Simulation summary

SrAu6Ge3 in R3, no. 146 by DFT (r2SCAN) -> colour parameter L* 81, redness (a*) 0.00, CIELAB b* 1, C* 1
TbCuAl in P-62m, no. 189 by DFT (r2SCAN) -> colour parameter L* 78, redness (a*) 0.00, CIELAB b* 0.00, C* 0.00
Mg3IrAg2In3 in P-62m, no. 189 by DFT (r2SCAN) -> colour parameter L* 85, redness (a*) 4, CIELAB b* 1, C* 4
Hf4Pd2In5 in P2/m, no. 10 by DFT (r2SCAN) -> colour parameter L* 79, redness (a*) 0.00, CIELAB b* 2, C* 2
LaIn2Ge in P4/mmm, no. 123 by DFT (r2SCAN) -> colour parameter L* 87, redness (a*) 1, CIELAB b* 3, C* 4
Y8AsP3Te3 in R-3m by r2SCAN+rVV10 -> colour parameter L* 57, redness (a*) 2, CIELAB b* -7, C* 8
BaRh3As2 in C2/m, no. 12 by DFT (r2SCAN) -> colour parameter L* 77, redness (a*) 0.00, CIELAB b* 6, C* 6
Ba2Mg3InGe4 in P-4m2, no. 115 by DFT (r2SCAN) -> colour parameter L* 74, redness (a*) -1, CIELAB b* -8, C* 9